Experiment gives ZnBaSb2 (I4/mmm) a density of 6.12 g/cm³ (SrZnBi2 type, single crystal, X-ray density, X-ray diffraction).
Q: What does DFT-r2SCAN give for ZnBaSb2 in #139?
A: The mass density is 6.10 g/cm3, the E_compound − E_competing phases is 11 meV/atom, the cohesive energy is 2.89 eV/atom and the N(E_F) is 0.129 per eV per atom.

Task: estimate the r²SCAN+U result for Li2NiTi4O20P4 in #2.
Answer: mass density 3.44 g/cm3 and E_compound − E_competing phases 7 meV/atom

Q: What does DFT-r2SCAN give for cadmium cobaltite spinel?
A: The mass density is 6.73 g/cm3, the E_compound − E_competing phases is -10 meV/atom and the cohesive energy is 4.44 eV/atom.

Q: What does DFT-r2SCAN give for In2Ag3 in #164?
A: The mass density is 8.53 g/cm3, the E_compound − E_competing phases is 105 meV/atom, the cohesive energy is 2.63 eV/atom and the N(E_F) is 0.25 per eV per atom.

Q: What does r²SCAN+rVV10 give for pyrite-type magnesium ditelluride in #205?
A: The mass density is 5.31 g/cm3, the E_compound − E_competing phases is -27 meV/atom and the cohesive energy is 2.97 eV/atom.

Q: What does r²SCAN+rVV10 give for MgLi2SiSe4 in #121?
A: The mass density is 3.44 g/cm3, the E_compound − E_competing phases is 15 meV/atom and the cohesive energy is 3.70 eV/atom.

Task: estimate the rev-vdW-DF2 result for Ta2Te in #129.
Answer: mass density 12.57 g/cm3, E_compound − E_competing phases -7 meV/atom and N(E_F) 0.81 per eV per atom

Q: What does r²SCAN+rVV10 give for Cd3Se2S in #9?
A: The mass density is 5.36 g/cm3, the E_compound − E_competing phases is 3 meV/atom and the cohesive energy is 2.82 eV/atom.

Q: What does optB86b-vdW give for SnZrSe4 in #44?
A: The mass density is 5.58 g/cm3 and the E_compound − E_competing phases is 38 meV/atom.

Task: estimate the DFT-r2SCAN result for Ga8Ba8O19 in #12.
Answer: mass density 6.25 g/cm3, E_compound − E_competing phases 113 meV/atom and cohesive energy 5.07 eV/atom

Measurements on LaS2 (phase not stated) find a cohesive energy of 377.81 kcal/mol. Measurements on LaS2 (tetragonal) find a density of 4.9 g/cm³.
Q: What does DFT-r2SCAN give for lanthanum disulfide in #62?
A: The mass density is 4.82 g/cm3, the E_compound − E_competing phases is -10 meV/atom and the cohesive energy is 5.43 eV/atom.

Task: estimate the DFT-r2SCAN result for Ag2GaBO4 in I-4.
Answer: mass density 6.65 g/cm3, E_compound − E_competing phases 77 meV/atom and cohesive energy 4.74 eV/atom